First-principles data

Formula, Symmetry, System, Method, Remark, Result
the transition state of the gas-phase protolysis NbH3Cp2 + HCOOH → NbH3(HCOO)Cp + CpH, -, singlet path, ωB97X-D3(BJ), -, imaginary frequency ν‡ (absolute value) 1089 cm⁻¹; Hirshfeld partial charge summed over the first reactant's atoms 0.10 e
bare Cu(111) slab, -, "C atom (bonded to H, 2 C and In; one of 3 alike) of intact adsorbed InCp, coverage = 1.14/nm2", RPBE ΔSCF on r2SCAN+rVV10 geometries, "not checked against measurements; a charge-transfer final state, so the main line may lie higher", "core-level C 1s binding-energy shift (relative to C bonded to H, 2 C and In in gaseous InCp, after adding the adsorbate-free surface's work function) -0.65 eV"
amorphous SiO₂ surface model (OH coverage = 4.1 nm⁻²), -, "band of the bend of OH bonded to Si (mixed with the Si-O stretch of OH bonded to Si; the lower in wavenumber of 2 such; one mode per cell) at the reacting site before the step O-H* + O-Hf(C5H5)(NMe2)2* → (O)2Hf(C5H5)(NMe2)* + HNMe2 (earlier: HfCp(NMe2)3 binds at O-H and loses NMe2 as HNMe2), A_cell = 1.5 nm²", r2SCAN+rVV10, "such values missed their lab check in r2SCAN+rVV10; one small patch, and a learned potential made the glass", harmonic vibrational frequency 1059 cm⁻¹; harmonic frequency of the deuterated isotopologue (D replacing H) 792 cm⁻¹
gas-phase formation of SiHI₃ and CH₄ from SiHI₂CH₃ and HI by protonolysis, -, -, ωB97M-V//ωB97X-D3(BJ), -, Eckart tunnelling factor κ at 100 °C for the highest TS 1.1; Eckart tunnelling factor κ at 200 °C for the highest TS 1.1; Eckart tunnelling factor κ at 300 °C for the highest TS 1; Eckart tunnelling factor κ at 400 °C for the highest TS 1
O vacancy plus N close to the interface between monoclinic-phase HfO₂(001) and amorphous SiO₂, -, "0.5 Å inside the m-HfO₂ layer, measured from interface 2", HISS, one site in one model; shallow levels aren't counted, thermodynamically stable charge state at E_F = E_VBM of monoclinic HfO₂ 2 e; stable charge with the Fermi level at the CBM of monoclinic HfO₂ -1 e
amorphous In-Ga-Zn-O (In:Ga:Zn = 3:2:1), -, "H atom (of a hydroxyl; nearest O at 0.987 and 1.75 Å; its O has Ga at 1.93 Å (which has 5 O), In at 2.23 Å (6 O)) at interstitial H (charge +1; as a hydroxyl; nearest metals Ga at 2.4 Å, In at 2.6 Å, Ga at 2.7 Å, Ga at 3.1 Å and Ga at 3.2 Å)", HSE06 on r2SCAN geometries, "such values missed their lab check, which had only other elements; a learned potential made the glass; includes a lasting rearrangement of the glass", C_Q (e²qQ/h) of ²H 0.226 MHz; EFG asymmetry parameter η 0.10
bare Si₀.₅Ge₀.₅(100) in the p(2×2) buckled-dimer reconstruction, -, "etch step NF3(g) → F (on 1 Si) + NF2 (on 1 Ge) (NF3 breaking its N-F bond), 1.22 nm² slab model", transition-state theory on RPBE//r2SCAN+rVV10, not checked against measurements; one random arrangement of the alloy, common logarithm of the rate in s⁻¹ per empty site for crossing the barrier from the gas at 1 Torr and 25 °C -3.8; common logarithm of the rate in s⁻¹ per empty site for crossing the barrier from the gas at 1 Torr and 250 °C -1.1; common logarithm of the rate in s⁻¹ per empty site for crossing the barrier from the gas at 1 Torr and 600 °C 0.6
wurtzite BeO, "P6₃mc, hexagonal", "(Hᵢ + Li(Be)) complex, most stable geometry for each charge state", HSE06, not checked against measurements, thermodynamic transition level ε(+1/0) relative to the valence band maximum at a hydrostatic volumetric strain of -1.5% 0.136 eV; thermodynamic transition level ε(+1/0) relative to the valence band maximum at a hydrostatic volumetric strain of +1.5% 0.140 eV; (+1/0) charge transition level above the VBM at -2% biaxial strain in the (001) plane 0.239 eV; (+1/0) charge transition level above the VBM at +2% biaxial strain in the (001) plane 0.012 eV; ε(+1/0) − E_VBM for the lowest-energy orientation under [100] uniaxial stress at -1% strain 0.160 eV; ε(+1/0) − E_VBM for the lowest-energy orientation under [100] uniaxial stress at +1% strain 0.107 eV
reaction H2* → 2 H* on Al-terminated γ-TiAl(110) precovered with 10.2 CH3 per nm², -, lateral cell area: 1.37 nm², harmonic transition-state theory on r2SCAN+rVV10//rev-vdW-DF2, the same calculation in rev-vdW-DF2 missed its lab check on clean surfaces' barriers; the layer has a lower arrangement that the search missed; the surface itself rearranges; counts from the reactant's rearranged layer; may include a further rebuilding of the surface; the slab's lower magnetic state isn't used, "base-10 logarithm of the reaction probability per incident gas molecule at 300 °C, if not blocked by the layer -11.8"
unsupported 6-cation-layer Hf₀.₅Zr₀.₅O₂ (101) slab cleaved from the tetragonal P42/nmc phase, -, "indexed on a 3.6 × 3.6 × 5.2 Å cell, Hf and Zr in alternate planes, with 2 H2O taken up on each face, doped with 1 Sr for Hf and 1 O vacancy per 45 Å² cell, dopants in the second cation layer at the face with the higher vacuum level before doping", LDA on r2SCAN+rVV10 geometries, not checked against measurements; includes a lasting rearrangement of the host, energy of solution of rock-salt SrO with formation of monoclinic HfO₂ -0.606 eV per Sr
Zn at an Ta site in a-Ru₃₇Ta₃₇N₂₆, -, averaged over sites, PBEsol on r2SCAN geometries, not checked against measurements; a learned potential made the glass; other atoms move most in some hops; only 2 sites gave a value; sites were chosen for an easy hop of the host's atom, E_m (hop into adjacent Ta vacancy) 0.36 eV; vacancy-hop activation energy relative to Ta self-diffusion (migration barrier difference minus binding energy) -0.87 eV
single Ar atom inserted into amorphous Ta₄N₅, -, "in one cell, at the highest saddle of the easiest endless path, with nearby atoms Ta 2.48, Ta 2.49, N 2.59, Ta 2.62, N 2.65, N 2.71 Å away, without zero-point energy", RPBE on rescaled r2SCAN geometries, not checked against measurements; for H in metallic glasses such barriers are mostly above the measured ones; a learned potential made the glass, "activation energy of permeation per atom, from Ar gas 7.30 eV; E_a for diffusion 3.47 eV"
silicon vacancy close to the Si(001)/HfO₂ interface, -, "0.3 Å into the Si from interface 2, the lower (001) face of Si against HfO2, at a site bonded to 2 O + 2 Si", TASK, one site in one model; the defect moves or rebonds away from this site; includes a wider rearrangement of the stack; the same calculation in HSE06 missed its lab check, "disproportionation energy U_eff for 2 D^q → D^(q+1) + D^(q−1), q = +1 -2.62 eV; disproportionation energy U_eff for 2 D^q → D^(q+1) + D^(q−1), q = 0 2.34 eV"
Rh(100) slab with a single Nb-for-Rh substitution at 3.7 Å depth, -, -, rev-vdW-DF2, this method missed its lab check on pure metals, E_f(Nb_Rh) with respect to solid Nb and Rh -1.66 eV
RuAl, Pm-3m, "randomly placed Si atoms on Al sites, 11.8 per 100 lattice sites, or 24% of the Al sites", r2SCAN on PBEsol geometries, -, density of states at the Fermi level 0.67 states/(eV atom)
gaseous Hg2I4 in the saturated vapor over solid HgI2, -, "layered structure, space group P42/nmc, 8 formula units per primitive cell", r2SCAN+rVV10//rev-vdW-DF2, the same calculation in rev-vdW-DF2 missed its lab check on differences between like compounds; melting and decomposition are ignored, vapor mole fraction y_i at P_sat = 1 Torr 9.5e-05
a free-standing (100) film of 6 cation layers cut from cubic (Fm-3m) HfO2, -, with 2 H2O taken up on each face per 25 Å² cell, PBEsol on r2SCAN+rVV10 geometries, "the same calculation in r2SCAN+rVV10 missed its lab check; the film left that phase as it relaxed, and what it became depends on the search; the bare film was held to its symmetry", E_ads per H₂O on the clean slab (negative if exothermic) -2.481 eV
"Si(110) with H beyond one per top Si atom, the excess being 1.6 per nm²", -, "recoil ejection of SiH2 from the surface, SiH₂ recoiling as a unit along the outward normal, bound to the surface by 2 Si–Si bonds, its Si initially 1.30 Å below the uppermost atom, 1.25 nm² supercell at 0 K", r²SCAN, this method missed its lab check on differences between elements' cohesive energies, unrelaxed removal energy of neutral SiH₂ (all atoms fixed) 5.29 eV
amorphous In-Ga-Zn-O (In:Ga:Zn = 2:3:1), -, "Ga atom (bonded to 4 O; 3.96 Å from the defect) at interstitial H (charge -1; as a hydroxyl; nearest metals Ga at 2.5 Å, In at 2.7 Å, In at 2.8 Å, In at 3.0 Å and Ga at 3.0 Å)", HSE06 on r2SCAN geometries, "such values missed their lab check; a learned potential made the glass; it may ionize in a larger cell; metals trap two of the electrons, and in HSE06 such forms are almost never as stable as charge +1", C_Q(⁷¹Ga) 18.2 MHz
amorphous InZnO_x (In/Zn = 5/1), -, "O atom (bonded to 4 In; 2.97 Å from the defect) at interstitial H (charge -1; as a hydroxyl; nearest metals In at 2.6 Å, In at 2.7 Å, In at 2.7 Å, In at 3.0 Å and In at 3.1 Å)", HSE06 on r2SCAN geometries, "such values missed their lab check; a learned potential made the glass; it may ionize in a larger cell; metals trap two of the electrons, and in HSE06 such forms are almost never as stable as charge +1; includes a lasting rearrangement of the glass", ¹⁷O C_Q -2.10 MHz
amorphous InGaO_x (In/Ga = 2/1), -, "O atom (bonded to 3 In and 1 Ga; 3.87 Å from the defect) at an O vacancy (charge 0; the missing O was bonded to 3 In; nearest metals In at 1.6 Å, In at 1.9 Å, In at 2.3 Å, In at 3.3 Å and In at 3.5 Å)", r²SCAN, not checked against measurements; a learned potential made the glass; with the core hole its sign may differ, initial-state ΔBE(O 1s) vs. the O mean in the defect-free film 0.17 eV; initial-state chemical shift of the O 1s XPS binding energy from the same atom's defect-free value 0.15 eV
wurtzite GaN, P63mc, "Fe on Ga's site next to interstitial F, charge -1, spin 5/2, about Cs symmetry, nucleus: Fe with 1 F at 1.95 Å and 4 N at 1.98 to 2.06 Å, part of the defect and with the most spin", HSE06, "transition-metal guests' couplings missed their lab check; the orbital term is left out, and may be large", isotropic ⁵⁷Fe hyperfine coupling constant A_iso -17.3 MHz; anisotropic ⁵⁷Fe hyperfine coupling constant b (A∥ = a + 2b) 0.08 MHz
short-circuited IrAl(001)/Zn₀.₆₇Mg₀.₃₃O(0001)/IrAl(001) capacitor with a wurtzite film and Al-terminated electrodes, -, "N = 8 cation planes, zigzag-chain ordering of the minority cation, IrAl (CsCl type) strained to the film, monodomain", r2SCAN+rVV10, not checked against measurements; the electrode is strained by up to 6.2%; an interface reacted, mid-film ε_⊥ (vs. bulk clamped to the film's in-plane lattice) 0.3 %
amorphous In-Ga-Zn-O (In:Ga:Zn = 1:1:2), -, "Zn atom (bonded to 5 O; 3.91 Å from the defect) at an O vacancy (charge 0; the missing O was bonded to 2 Ga and 1 Zn; nearest metals Zn at 1.5 Å, Ga at 1.8 Å, Ga at 2.1 Å, Zn at 3.1 Å and Zn at 3.3 Å)", r²SCAN, "such values missed their lab check; a learned potential made the glass; includes a lasting rearrangement of the glass; the sign means little, as η is near 1", ⁶⁷Zn quadrupole coupling constant (C_Q) 28.2 MHz; EFG asymmetry parameter η 0.95